Calculated properties

We ran r2SCAN+rVV10 on Ca<sub>5</sub>SnSe<sub>6</sub> (calcium tin selenide) (space group C2/m, no. 12) and found that its bulk over shear modulus is 1.57, its longitudinal sound speed is 4.87 km/s, its transverse sound speed is 2.86 km/s, its mean sound speed is 3.17 km/s, its Debye temperature is 318 K and its minimum lattice thermal conductivity is 0.67 W/(m K).